Computed values

We ran MS2 on NaLaTi2O6 in I-42m, #121 ((001) in-plane biaxial strain of -1.2%) and found that its energy relative to the unstrained cell is 3.764 meV/atom and its mean in-plane stress, positive in tension is -4.226 GPa. We ran MACE-MPA-0 (machine-learned potential) on Ti2Nb5 in C2/m, #12 ((001) in-plane biaxial strain of +1%) and found that its energy relative to the unstrained cell is 0.930 meV/atom and its mean in-plane stress, positive in tension is 0.888 GPa. We ran MACE-MPA-0 (machine-learned potential) on MgLa2ZrO6 in P21/c (+1.5% uniaxial strain along [100]) and found that its energy relative to the unstrained cell is 1.786 meV/atom and its uniaxial stress, positive in tension is 2.822 GPa. We ran MACE-MPA-0 (machine-learned potential) on Ag3Cd in P63/mmc, #194 (-0.75% [0001] uniaxial strain) and found that its energy relative to the unstrained cell is 0.309 meV/atom and its uniaxial stress, positive in tension is -0.705 GPa. We ran LDA on a sheet of As (uniaxially strained in-plane by +1%, normal to a shortest lattice vector) and found that its energy relative to the unstrained cell is 0.151 meV/atom and its uniaxial stress, positive in tension is 0.145 N/m. We ran PBE on ordered Sn0.4Ge0.6Te in C2/m, #12 (under +1.2% shear between [100] and [010]) and found that its energy relative to the unstrained cell is 0.739 meV/atom and its shear stress is 0.697 GPa. When In4AlGaSb6 in P3m1, #156 ((0001) in-plane biaxial strain of -2.4%) is calculated with PBE (remark: doubtful), the energy relative to the unstrained cell is 11.16 meV/atom. When ordered Hf0.25Zr0.5Ti0.25O2 in Pm, #6 (+2.4% [100] uniaxial strain) is calculated with PET-MAD-S 1.6 (machine-learned potential), the energy relative to the unstrained cell is 1.421 meV/atom and the uniaxial stress, positive in tension is 1.083 GPa. When SiGe9 in Imm2 (-1.5% biaxial strain in the (100) plane) is calculated with Tersoff (force field), the energy relative to the unstrained cell is 5.838 meV/atom and the mean in-plane stress, positive in tension is -2.864 GPa. When ordered Mg0.4Cd0.2Zn0.4Te in Imm2, #44 (+1.5% (010) biaxial strain, out-of-plane dimension fixed) is calculated with r²SCAN, the energy relative to the unstrained cell is 4.330 meV/atom and the mean in-plane stress, positive in tension is 1.401 GPa. When cadmoselite (CdSe) ((0001) in-plane biaxial strain of -0.75%) is calculated with PBE, the energy relative to the unstrained cell is 0.796 meV/atom and the mean in-plane stress, positive in tension is -0.581 GPa. We ran LAK on cubic ScN ((001) in-plane biaxial strain of +2.4%) and found that its energy relative to the unstrained cell is 14.53 meV/atom and its mean in-plane stress, positive in tension is 9.137 GPa. When Bi2Te2Se in R3m (+1.6% uniaxial strain along [1-100], other dimensions held) is calculated with PET-OMat-S+D3(BJ) (machine-learned potential), the energy relative to the unstrained cell is 1.601 meV/atom and the uniaxial stress, positive in tension is 0.984 GPa. When Na2PdC2 in P-3m1 (+2.4% biaxial strain in the (0001) plane) is calculated with PBEsol, the energy relative to the unstrained cell is 3.837 meV/atom and the mean in-plane stress, positive in tension is 1.418 GPa. We ran SevenNet-l3i5 (machine-learned potential) on Co3Cu3Sn2 in Amm2, #38 ((001) in-plane biaxial strain of -3%) and found that its energy relative to the unstrained cell is 12.96 meV/atom and its mean in-plane stress, positive in tension is -5.007 GPa. We ran PBEsol on a sheet of HfSnS2Te2 (εyy = +3%, other strain components zero, y in-plane and ⊥ shortest lattice vector) (remark: doubtful) and found that its energy relative to the unstrained cell is 5.735 meV/atom. We ran PBE+D3 on trigonal Te in P3121 (-0.8% biaxial strain in the (0001) plane) and found that its energy relative to the unstrained cell is 1.032 meV/atom and its mean in-plane stress, positive in tension is -0.559 GPa. When SiO2 in Ama2, #40 ((100) in-plane biaxial strain of -2%) is calculated with non-SCC DFTB (tight binding), the energy relative to the unstrained cell is 2.424 meV/atom and the mean in-plane stress, positive in tension is -1.368 GPa. We ran PBEsol+D3 on PbSiCl6 in P312, #149 (under +1.5% shear between [11-20] and [0001]) and found that its energy relative to the unstrained cell is 0.024 meV/atom and its shear stress is 0.019 GPa. We ran PET-OMat-S (machine-learned potential) on Ti7Nb2 in P-6m2 (-1.6% uniaxial strain along [0001]) and found that its energy relative to the unstrained cell is 2.831 meV/atom and its uniaxial stress, positive in tension is -3.133 GPa. We ran PET-OMAD-S (machine-learned potential) on Nb2AsP in Cm (+2% uniaxial strain along [100], other dimensions held) and found that its energy relative to the unstrained cell is 4.402 meV/atom and its uniaxial stress, positive in tension is 4.259 GPa. We ran SevenNet-0 (machine-learned potential) on BaHfNi4Al6 in P6/mmm (+2.4% biaxial strain in the (0001) plane, other dimensions held) and found that its energy relative to the unstrained cell is 13.49 meV/atom and its mean in-plane stress, positive in tension is 5.122 GPa. We ran GFN1-xTB (tight binding) on InGa3N3Sb in P3m1, #156 (-1.5% (0001) biaxial strain, out-of-plane dimension fixed) and found that its energy relative to the unstrained cell is 5.068 meV/atom and its mean in-plane stress, positive in tension is -3.818 GPa. When wurtzite GaN in P63mc (+0.5% uniaxial strain along [11-20]) is calculated with Tersoff (force field), the energy relative to the unstrained cell is 0.231 meV/atom and the uniaxial stress, positive in tension is 1.315 GPa. We ran PBEsol on InBAsP in Pmn21, #31 ((001) in-plane biaxial strain of -2.4%) and found that its energy relative to the unstrained cell is 11.22 meV/atom and its mean in-plane stress, positive in tension is -4.080 GPa. We ran PBE on Ag2CuSn in Pm (+1.2% uniaxial strain along [010]) (remark: doubtful) and found that its energy relative to the unstrained cell is 0.423 meV/atom. When ordered Hf0.75Zr0.25O2 in P-42m, #111 (-2% [001] uniaxial strain) is calculated with r²SCAN, the energy relative to the unstrained cell is 4.410 meV/atom and the uniaxial stress, positive in tension is -6.538 GPa. When ordered Ba0.5Sr0.5RuO3 in P4/mmm, #123 ((100) in-plane biaxial strain of -0.5%) is calculated with MACE-MPA-0 (machine-learned potential), the energy relative to the unstrained cell is 0.424 meV/atom and the mean in-plane stress, positive in tension is -1.057 GPa. We ran PBE on ordered SnS0.8Se0.2 in Immm, #71 ((001) in-plane biaxial strain of +1%) and found that its energy relative to the unstrained cell is 1.514 meV/atom and its mean in-plane stress, positive in tension is 0.974 GPa. When ordered Mg0.5Zn0.5O in Cm, #8 (-3% [100] uniaxial strain) is calculated with rigid-ion Morse (force field), the energy relative to the unstrained cell is 2.412 meV/atom and the uniaxial stress, positive in tension is -1.867 GPa. We ran PBE on ordered W0.5Mo0.5O3 in P4mm, #99 (+0.8% [100] uniaxial strain) and found that its energy relative to the unstrained cell is 0.580 meV/atom and its uniaxial stress, positive in tension is 1.619 GPa. When ordered Ge0.4Si0.6 in R3m, #160 ((0001) in-plane biaxial strain of +1.2%) is calculated with GFN1-xTB (tight binding), the energy relative to the unstrained cell is 3.362 meV/atom and the mean in-plane stress, positive in tension is 1.896 GPa.